Simulation summary

HSE06 hybrid DFT predicts that Cd5HgSe6 [P31m] has a volume of 29 Å³ per atom.